First-principles data

Calculations on Zn₂SnO₄ (P₄₁₂₂) doped with 1.5×10^21 cm^-3 W on Zn sites (6.25% substitution) (neutral dopants periodically arranged on sites of symmetry 2 with 6-fold oxygen coordination, undoped lattice constants from r2SCAN, SOC omitted) with LAK on r2SCAN geometries (remark: not checked against measurements) yield a W contribution to the conduction band minimum of 13 % and a CBM exchange splitting ΔE_ex (minority − majority) of 0.124 eV.